- MgNi4Al3 (R-3m): DFT (r2SCAN) intraband plasma frequency 6.44 eV, root-mean-square Fermi velocity 6.58 ×10⁵ m/s, ρ·λ 8.20 ×10⁻¹⁶ Ω m², ħω_p,min 6.01 eV, ω<sub>p</sub>,max 6.64 eV, ρ × λ (best axis) 7.69 ×10⁻¹⁶ Ω m²
- LaScPd<sub>5</sub>Si<sub>2</sub> (P4/mmm): DFT (r2SCAN) main component V<sub>zz</sub> of the EFG tensor at La -0.90 ×10²¹ V/m², asymmetry parameter of the electric field gradient at La 0.00, absolute value of eQV_zz/h at the lanthanum nucleus 4.50 MHz, highest nuclear quadrupole resonance frequency of lanthanum 0.964 MHz, main component V<sub>zz</sub> of the EFG tensor at Sc -1.01 ×10²¹ V/m², asymmetry parameter of the electric field gradient at Sc 0.00
- CaAgZnSn2 (I-4m2): DFT (r2SCAN) Im ε<sub>inter</sub> at ħω = 3 eV 17, Im ε<sub>inter</sub> at ħω = 5 eV 5.3
- C<sub>8</sub>H<sub>24</sub>Cl<sub>4</sub>N<sub>2</sub>Pb (Cmc2<sub>1</sub>): r²SCAN+rVV10 electron effective mass m<sub>e</sub>* along the b direction 0.37 m0, electron m* (∥ c) 0.74 m0